orthorhombic Au2AgCu5 [#55]; DFT (r2SCAN); calculated band gap with spin-orbit coupling 0.00 eV
cubic Ba2CmTiO6 [#225]; DFT (r2SCAN); calculated band gap with spin-orbit coupling 0.00 eV
cubic SnAlIn [#216]; hybrid DFT (HSE06); calculated band gap with spin-orbit coupling 0.00 eV
orthorhombic AuRh5Hf2 [#55]; DFT (r2SCAN); calculated band gap with spin-orbit coupling 0.00 eV